When CoPTa4 (P4/mcc, no. 124) is calculated with optB88-vdW, the density of states within about 0.4 eV of the Fermi level is 0.735 states/eV per atom.

We ran MS-B86bl on CGeSi4Sn2 (Pm, no. 6) and found that its density of states within about 0.4 eV of the Fermi level is 0.126 states/eV per atom.

We ran HISS on BiGa2Sr5 (Fmmm, no. 69) and found that its density of states within about 0.4 eV of the Fermi level is 0.681 states/eV per atom.

We ran PBEsol on V_Ta (q = 0) (site 1 of 3) in C4Mo3Ta3 (P4mm, no. 99) (40-atom cell) and found that its density of states within about 0.4 eV of the Fermi level is 0.484 states/eV per atom.